{"compound": "Si on Hf's site near the interface of amorphous HfO2 on amorphous InGaZn4O7", "system": "2.5 Å into the amorphous HfO2 from interface 1, at a site bonded to 7 O", "method": "TASK", "remark": "one site in one model; a metastable level in HSE06; includes a wider rearrangement of the stack; involves a charge at which the stack's own anions bond to each other; not converged with the cell's size; the same calculation in HSE06 missed its lab check", "+2/+1 CTL referenced to the VBM of amorphous InGaZn4O7 [eV]": 0.54}